[transition-state theory on r²SCAN+rVV10] bare Ru(0001), reaction Ru(tmm)(CO)3 → Ru(tmm)(CO)3* (between the inhibitors; Ru(tmm)(CO)3 = tricarbonyl(trimethylenemethane)ruthenium) at a full inhibitor layer of acetone (bound by acetone → C3H5O* + ½ H2; 4.4 per nm²), less one molecule per cell,, 1.57 nm² cell, gas at 10 Pa (remark: not checked against measurements; a lower path may exist; from a constrained structure, not a true saddle; the inhibitors move aside, over an unknown barrier; the top may be a constrained point on the way into the layer; with estimated vibrations): log10 of the site-normalized net reaction rate in s⁻¹ at 150 °C, with competing channels neglected = -0.4, log10 of the site-normalized net reaction rate in s⁻¹ at 250 °C, with competing channels neglected = -0.5, log10 of the site-normalized net reaction rate in s⁻¹ at 350 °C, with competing channels neglected = -0.5
[rev-vdW-DF2//r²SCAN+rVV10] clean Cu(111), reaction [C8H20NSi]* + Ru(EtCp)2 → EtCp* + [C8H20NSi]Ru(EtCp)* (Ru(EtCp)2 = bis(ethylcyclopentadienyl)ruthenium) at a full inhibitor layer of butyl(dimethylamino)dimethylsilane (bound by SiMe2(nBu)(NMe2) → SiC8H20N* + ½ H2; 1.3 per nm²), 1.48 nm² supercell (remark: not checked against measurements): energy of the adsorbed products relative to the separated reactants = 1.78 eV
[transition-state theory on r²SCAN+rVV10] pristine (100) surface of TiN, reaction [CH3O3S]* + Ru(tmm)(CO)3 → [CH3O3S]Ru(tmm)(CO)2* + CO (Ru(tmm)(CO)3 = tricarbonyl(trimethylenemethane)ruthenium) at a full inhibitor layer of methanesulfonic acid (bound by MeSO3H → CH3SO3* + ½ H2; 5.6 per nm²), 1.78 nm² supercell, gas pressure 10 Pa (remark: not checked against measurements; its electronic state is in doubt; with estimated vibrations): log10 of the site-normalized net reaction rate in s⁻¹ at 150 °C, with competing channels neglected = -20.0, log10 of the site-normalized net reaction rate in s⁻¹ at 250 °C, with competing channels neglected = -16.7, log10 of the site-normalized net reaction rate in s⁻¹ at 350 °C, with competing channels neglected = -14.4
[transition-state theory on optB88-vdW//r²SCAN+rVV10] Si(100)-(2×1), with one H on each dimer atom, reaction Si-H* + MoO2Cl2 → Si-MoO2Cl* + HCl (with one of its O inserted into a bond of the surface), 1.18 nm² cell, gas at 10 Pa (remark: r2SCAN+rVV10 missed its lab check on sticking probabilities; a lower, reacted state exists; a spin crossing wasn't calculated; a structure isn't fully relaxed; other bonds change too; the saddle may be that of another motion; with estimated vibrations): Arrhenius activation energy of the reaction from the adsorbed state at 250 °C = 1.09 eV, base-10 logarithm of the unimolecular rate constant from the adsorbed state in s⁻¹ at 250 °C = 2.4, log10 of the reverse rate constant in s⁻¹ at 250 °C = 9.8, log10 γ (γ = reaction probability per collision) at 250 °C = -10.2
[transition-state theory on rev-vdW-DF2//r²SCAN+rVV10] chlorinated monoclinic HfO2(-111) surface with 2.3 terminal and 6.9 bridging Cl atoms per nm², tetrakis(tert-butoxo)hafnium adsorbed, 1.31 nm² supercell (remark: not checked against measurements; includes the strain of a crowded layer): Ea(molecular desorption, 250 °C) in the Arrhenius rate law = 0.77 eV, base-10 logarithm of the rate constant for desorption of the intact molecule in s⁻¹ at 150 °C = 10.0, base-10 logarithm of the rate constant for desorption of the intact molecule in s⁻¹ at 250 °C = 11.8, base-10 logarithm of the rate constant for desorption of the intact molecule in s⁻¹ at 350 °C = 12.9
[r²SCAN+rVV10] amorphous SiO2 surface with an OH density of 4.1 nm⁻², reaction [C7H5O2]* + MoCl5 → Cl* + [C7H5O2]MoCl4 at a full inhibitor layer of benzoic acid (bound by PhCOOH + OH* → C7H5O2* + H2O; 3.4 per nm²), less one molecule per cell,, 1.45 nm² supercell (remark: one patch of a glass that a learned potential made; the slab has a lower form): Bader charge on the reacting Si atom in the transition state = 3.28 e, Bader charge on the reacting O atom in the transition state = -1.26 e, Bader charge on the reacting Mo atom in the transition state = 2.17 e, Bader charge on the reacting Cl atom in the transition state = -0.59 e
[optB88-vdW//r²SCAN+rVV10] a-Si3N4 slab terminated by NH2 (4.3 nm⁻²) and NH (4.3 nm⁻²), reaction [C6H5O]* + Hf(NMe2)4 → NMe2* + [C6H5O]Hf(NMe2)3 (Hf(NMe2)4 = tetrakis(dimethylamido)hafnium) at a full inhibitor layer of phenol (bound by phenol → C6H5O* + H*; 1.7 per nm²), 1.16 nm² supercell (remark: not checked against measurements; from a constrained structure, not a true saddle; its edge-sharing tetrahedra may be unusually reactive; one patch of a glass that a learned potential made; the slab has a lower form): TS energy relative to separated reactants = 0.65 eV, activation barrier relative to the adsorbed state = 2.06 eV
[optB88-vdW//r²SCAN+rVV10] clean W(110), reaction [C6H5N]H* + SiH2(NEt2)2 → [C6H5N]SiH2(NEt2)* + HNEt2 (SiH2(NEt2)2 = bis(diethylamino)silane) at a full inhibitor layer of aniline (bound by aniline → C6H6N* + ½ H2; 2.7 per nm²), 1.48 nm² supercell (remark: not checked against measurements): energy of the adsorbed products relative to the separated reactants = -0.07 eV
[transition-state theory on rev-vdW-DF2//r²SCAN+rVV10] molybdenum (110) surface with an ordered (2×1) oxygen adlayer in three-fold hollows at half-monolayer coverage, reaction Ru(tmm)(CO)3 → Ru(tmm)(CO)2* + CO* (Ru(tmm)(CO)3 = tricarbonyl(trimethylenemethane)ruthenium) at a full inhibitor layer of butanethiol (bound by BuSH → C4H9S* + ½ H2; 5.0 per nm²), 1.82 nm² supercell, gas pressure 10 Pa (remark: not checked against measurements; a higher saddle may lie on the way; with estimated vibrations): Arrhenius activation energy of the reaction from the adsorbed state at 250 °C = 3.33 eV, base-10 logarithm of the unimolecular rate constant from the adsorbed state in s⁻¹ at 250 °C = -19.7, log10 of the reverse rate constant in s⁻¹ at 250 °C = -3.1, log10 γ (γ = reaction probability per collision) at 250 °C = -33.8
[transition-state theory on r²SCAN+rVV10] disordered RuO2 adlayer on Ru(0001) with surface OH coverage of 3.8 per nm² (model of native RuOx on Ru), reaction RuCp2 → Ru(C5H5)* + C5H5* (RuCp2 = bis(cyclopentadienyl)ruthenium), 1.57 nm² supercell, gas pressure 10 Pa (remark: this method missed its lab check on sticking probabilities; a lower path may exist; a structure isn't fully relaxed; one patch of a glass that a learned potential made; the saddle may be that of another motion): Arrhenius activation energy of the reaction from the adsorbed state at 250 °C = 1.53 eV, log₁₀ of the Arrhenius prefactor for the surface reaction starting from the adsorbed state, in s⁻¹, at 250 °C = 13.7, base-10 logarithm of the unimolecular rate constant from the adsorbed state in s⁻¹ at 250 °C = -1.0, log10 of the reverse rate constant in s⁻¹ at 250 °C = 2.7, log10 of the site-normalised forward rate (s⁻¹) at 250 °C, reverse step neglected = -3.9
[r²SCAN+rVV10] bare amorphous Al2O3, bis(ethylbenzene)molybdenum adsorbed, 1.11 nm² cell (remark: crowded by its periodic images; includes a rearrangement of the surface; one patch of a glass that a learned potential made): d_min(Mo_molecule–Al_surface) = 2.81 Å, adsorption-induced elongation of the molecule's longest-stretched Mo-C bond = 3 %, net Bader charge of the adsorbed molecule = 0.16 e
[transition-state theory on HSE06-D3(BJ)//r²SCAN+rVV10] hexagonal La2O3(0001) surface with a hydroxyl density of 10.0 OH/nm², reaction O-H* + RuO4 → O-RuO3(OH)*, 1.20 nm² supercell, gas pressure 10 Pa (remark: r2SCAN+rVV10 missed its lab check on sticking probabilities; an electron probably moves on adsorption; its electronic state is in doubt; the product can fall back, so it assumes a further step that takes 1 s; the slab has a lower form; the surface has many forms, and lower ones may exist; with estimated vibrations): log10 of the site-normalized net reaction rate in s⁻¹ at 150 °C, with competing channels neglected = -9.0, log10 of the site-normalized net reaction rate in s⁻¹ at 250 °C, with competing channels neglected = -9.9, log10 of the site-normalized net reaction rate in s⁻¹ at 350 °C, with competing channels neglected = -10.4, log10 of the site-normalized net reaction rate in s⁻¹ at 450 °C, with competing channels neglected = -10.8